{"compound": "BrCu6GaO8", "space_group": "Fm-3m, no. 225", "method": "r²SCAN", "mean electron mass [electron masses]": 1.60}
{"compound": "Na8PoSb2", "space_group": "Immm, no. 71", "method": "r2SCAN+rVV10", "hole mass (along a) [m_e]": 0.28, "hole mass (along b) [m_e]": 1.6, "hole mass (along c) [m_e]": 9.0}